PBEsol run on ZrSi3C2Ge2 (Amm2), at 10 GPa finished: average volume per atom = 14.9 A^3/atom
PET-MAD-S 1.6 (machine-learned potential) run on Al2As2InP (Imm2), +2.4% (010) biaxial strain finished: average volume per atom = 24.6 A^3/atom
PBE run on Mo2Rh (Fm-3m) finished: E_form = 0.75 eV/atom
GFN1-xTB (tight binding) run on NbS8W3 (Cm), -3% axial strain along [010] at fixed cross-section finished: calculated energy gap = 0.00 eV